amorphous SiO2 surface with OH at an areal density of 4.1 nm⁻², C atom (in a molecule with no bond to the surface; bonded to 3 H and C; one of 3 alike) of intact adsorbed tBuOH, 0.69 nm⁻² coverage / PBEsol ΔSCF on r2SCAN+rVV10 geometries (remark: not checked against measurements; one small patch, and a learned potential made the glass; the surface is metastable, as it has a lower form) / core-level C 1s binding-energy shift (relative to C bonded to 3 H and C in gaseous tBuOH): -0.12 eV
bare α-Al2O3 (0001) substrate, C atom (in CO; bonded to O, and to Al of the surface) of the adsorbed product of the step CCTBA → CO* + C11H10Co2O5* (CCTBA dissociates at its Co-C bond), 0.73 nm⁻² coverage / r2SCAN ΔSCF on r2SCAN+rVV10 geometries (remark: not checked against measurements; the product may have lower forms; less sure, as electrons probably drifted into a level that the hole pulls down; functionals disagree widely) / core-level C 1s binding-energy shift (relative to C bonded to O and Co in gaseous CCTBA, a mean over 6 such atoms): 0.14 eV / final-state (screening) part of the C 1s shift (relative to C bonded to O and Co in gaseous CCTBA, a mean over 6 such atoms): -0.88 eV
amorphous HfO2 with 6.7 F per nm², C atom (bonded to 3 H and In, and to Hf of the surface) of intact adsorbed InMe3, coverage 0.84 per nm² / HSE06 ΔSCF on r2SCAN+rVV10 geometries (remark: not checked against measurements; one small patch, and a learned potential made the glass; the surface is metastable, as it has a lower form) / E_B(C 1s) − E_B(C 1s, C bonded to 3 H and In in gas-phase InMe3): -0.08 eV